Calculated properties

MoO2Cl2(a) → MoOCl2(a) + O(a) on Si-terminated Mo3Si(110) predosed to a coverage of 7.4 Cl atoms/nm² (1.35 nm² surface supercell) was studied in optB88-vdW//rev-vdW-DF2 (remark: the same calculation in rev-vdW-DF2 missed its lab check on clean surfaces' barriers; the layer rearranges into a higher form than its reference, and a lower one may exist; any barrier to entering the layer is left out), where its transition-state energy referenced to the vapour-phase reactant equals -0.55 eV.
Within r2SCAN + one-dimensional multiphonon theory with HSE06 coupling, the vacancy–lithium complex (VO–LiGa) in monoclinic Ga2O3 (mean bond lengths 2.00 Å to the 6 O neighbours of the Ga site and 1.87 Å to the 3 Ga neighbours of the O site, net magnetization 1 μB at charge -1 and 0 μB at charge -2, metastable configuration of charge -1) (remark: one charge is never the lowest (negative U); the host also self-traps holes; from an extrapolated curve; other routes probably dominate; such values missed their lab check badly, and real capture can be far faster) is found to have a hole-capture cross section of the -2 charge state at room temperature, direct multiphonon process of 8.7e-15 cm².